Crystal  Symmetry  Case  Theory  Remark  Result
ordered Hf₀.₅Zr₀.₅O₂  Pc  complex formed by an oxygen monovacancy and hafnium-site magnesium, polar orthorhombic phase, Hf and Zr in alternate (001) planes, charge -1, spin 1/2, on the O site with 2 Hf and 1 Zr at a mean 2.11 Å, about C1 symmetry, nucleus: O with 1 Hf at 2.01 Å, 1 Zr at 2.10 Å and 1 Mg at 2.12 Å, 3.14 Å from the atom with the most spin  HSE06  -  isotropic ¹⁷O hyperfine constant A_iso -22.2 MHz; ¹⁷O anisotropic HFCC A_aniso (A∥ = A_iso + 2A_aniso) -2.97 MHz; electric quadrupole interaction constant eQV_zz/h of O-17 0.89 MHz; nuclear quadrupole coupling asymmetry η 0.88; N↑ − N↓ in the atom's Voronoi cell 0.041 electrons; site-projected net spin of s character (PAW sphere) 0.003 electrons
alpha-Al2O3  R-3c  Cl on O's site next to Ga on Al's site, charge 0, spin 1/2, about C1 symmetry, nucleus: O with 3 Al at 1.81 to 1.91 Å, 2.47 Å from the atom with the most spin  r2SCAN on HSE06 geometries  this charge is never the stable one; in a test radical the isotropic part was over 25% off the all-electron value  isotropic ¹⁷O hyperfine constant A_iso -18.1 MHz; ¹⁷O anisotropic HFCC A_aniso (A∥ = A_iso + 2A_aniso) -2.99 MHz
monoclinic zirconium dioxide  -  complex formed by oxygen-site nitrogen and oxygen-site nitrogen, charge +3, spin 1/2, on the O site with 3 Zr at a mean 2.09 Å and the O site with 3 Zr at a mean 2.09 Å, about C1 symmetry, nucleus: O with 4 Zr at 2.13 to 2.33 Å, 2.83 Å from the atom with the most spin  DD-PBE0 on HSE06 geometries  -  isotropic ¹⁷O hyperfine constant A_iso -2.31 MHz; ¹⁷O anisotropic HFCC A_aniso (A∥ = A_iso + 2A_aniso) -2.35 MHz; electric quadrupole interaction constant eQV_zz/h of O-17 0.85 MHz; N↑ − N↓ in the atom's Voronoi cell 0.016 electrons
monoclinic hafnia  -  hafnium-site iridium, charge -2, spin 1/2, about C1 symmetry, nucleus: O with 2 Hf at 1.94 to 1.95 Å, 2.96 Å from the atom with the most spin  HSE06  this charge is never the stable one  isotropic ¹⁷O hyperfine constant A_iso -3.30 MHz; ¹⁷O anisotropic HFCC A_aniso (A∥ = A_iso + 2A_aniso) -1.52 MHz; electric quadrupole interaction constant eQV_zz/h of O-17 1.22 MHz; nuclear quadrupole coupling asymmetry η 0.55; N↑ − N↓ in the atom's Voronoi cell 0.010 electrons; local p-channel spin population (PAW-sphere projection) 0.006 electrons
quartz (silicon dioxide)  P3₂21  complex formed by the lithium interstitial and silicon-site aluminum, charge +1, spin 1/2, about C1 symmetry, nucleus: O with 2 Si at 1.59 to 1.64 Å, 2.58 Å from the atom with the most spin  DD-PBE0 on HSE06 geometries  HSE06, which gave the structure, may spread the hole too far  isotropic ¹⁷O hyperfine constant A_iso -2.35 MHz; ¹⁷O anisotropic HFCC A_aniso (A∥ = A_iso + 2A_aniso) -5.57 MHz; electric quadrupole interaction constant eQV_zz/h of O-17 -5.39 MHz; N↑ − N↓ in the atom's Voronoi cell 0.026 electrons
cubic indium(III) oxide  -  indium-site iridium, charge +3, spin 3/2, on the In site with 6 O at a mean 2.18 Å, about S6 symmetry, nucleus: O with 1 Ir at 1.93 Å and 3 In at 2.27 to 2.38 Å, 1.93 Å from the atom with the most spin, mean of 6 alike  HSE06  -  isotropic ¹⁷O hyperfine constant A_iso -4.25 MHz; ¹⁷O anisotropic HFCC A_aniso (A∥ = A_iso + 2A_aniso) 4.97 MHz; electric quadrupole interaction constant eQV_zz/h of O-17 -4.69 MHz; nuclear quadrupole coupling asymmetry η 0.25; N↑ − N↓ in the atom's Voronoi cell 0.164 electrons; site-projected net spin of s character (PAW sphere) 0.003 electrons
hexagonal lanthana  P-3m1  lanthanum-site nickel, charge -2, spin 1/2, about C1 symmetry, nucleus: O with 4 La at 2.32 to 2.69 Å, 3.36 Å from the atom with the most spin  DD-PBE0 on HSE06 geometries  -  isotropic ¹⁷O hyperfine constant A_iso -3.14 MHz; ¹⁷O anisotropic HFCC A_aniso (A∥ = A_iso + 2A_aniso) -1.72 MHz; electric quadrupole interaction constant eQV_zz/h of O-17 -1.41 MHz; N↑ − N↓ in the atom's Voronoi cell 0.011 electrons
anatase (titania)  -  titanium-site chromium, charge +2, spin 1, about Cs symmetry, nucleus: O with 1 Cr at 1.87 Å and 2 Ti at 2.00 to 2.01 Å, 1.87 Å from the atom with the most spin, mean of 2 alike  DD-PBE0 on HSE06 geometries  a lower, rearranged state exists; the ground state is unsure  isotropic ¹⁷O hyperfine constant A_iso -4.84 MHz; ¹⁷O anisotropic HFCC A_aniso (A∥ = A_iso + 2A_aniso) -5.65 MHz; electric quadrupole interaction constant eQV_zz/h of O-17 -3.51 MHz; N↑ − N↓ in the atom's Voronoi cell 0.085 electrons
cubic yttria  -  complex formed by an oxygen monovacancy and yttrium-site aluminum, charge -1, spin 1/2, on the Y site with 6 O at a mean 2.28 Å, about C1 symmetry, nucleus: O with 4 Y at 2.24 to 2.34 Å, 6.18 Å from the atom with the most spin  HSE06  -  isotropic ¹⁷O hyperfine constant A_iso -8.59 MHz; ¹⁷O anisotropic HFCC A_aniso (A∥ = A_iso + 2A_aniso) -1.17 MHz; electric quadrupole interaction constant eQV_zz/h of O-17 -0.62 MHz; nuclear quadrupole coupling asymmetry η 0.76; N↑ − N↓ in the atom's Voronoi cell 0.009 electrons; site-projected net spin of s character (PAW sphere) 0.001 electrons
rutile stannic oxide  -  complex formed by tin-site niobium and tin-site aluminum, charge +1, spin 1/2, about Cs symmetry, nucleus: O with 1 Al at 1.93 Å and 2 Sn at 2.10 Å, 2.69 Å from the atom with the most spin, mean of 2 alike  PBEsol on HSE06 geometries  -  isotropic ¹⁷O hyperfine constant A_iso -3.80 MHz; ¹⁷O anisotropic HFCC A_aniso (A∥ = A_iso + 2A_aniso) -11.7 MHz; electric quadrupole interaction constant eQV_zz/h of O-17 4.96 MHz; N↑ − N↓ in the atom's Voronoi cell 0.077 electrons
InGaZnO4  P2/m  N on O's site next to W on In's site, Ga and Zn ordered in rows, charge +1, spin 1/2, on the In site with 6 O at a mean 2.19 Å and the O site with 1 Ga and 3 In at a mean 2.15 Å, about Cs symmetry, nucleus: O with 1 Zn at 2.02 Å, 1 W at 2.05 Å and 2 In at 2.19 to 2.24 Å, 2.05 Å from the atom with the most spin, mean of 2 alike  PBEsol on HSE06 geometries  sensitive to the k-mesh  isotropic ¹⁷O hyperfine constant A_iso -20.6 MHz; ¹⁷O anisotropic HFCC A_aniso (A∥ = A_iso + 2A_aniso) -3.40 MHz; electric quadrupole interaction constant eQV_zz/h of O-17 -1.20 MHz; N↑ − N↓ in the atom's Voronoi cell 0.043 electrons
hafnium orthosilicate  I4₁/amd  complex formed by hafnium-site titanium and silicon-site phosphorus, charge -3, spin 1, about C1 symmetry, nucleus: O with 1 P at 1.56 Å and 1 Hf at 2.05 Å, 2.83 Å from the atom with the most spin  DD-PBE0 on HSE06 geometries  -  isotropic ¹⁷O hyperfine constant A_iso -11.6 MHz; ¹⁷O anisotropic HFCC A_aniso (A∥ = A_iso + 2A_aniso) -2.21 MHz; electric quadrupole interaction constant eQV_zz/h of O-17 -5.95 MHz; N↑ − N↓ in the atom's Voronoi cell 0.034 electrons